Calculated properties

Formula; Space group; Theory; Result
Fe3Co3Pt2; Pmmm; DFT-LDA; magnetic moment per atom 1.60 μB per atom
InAlP2; P3m1; DFT (PBE); static εr 11.9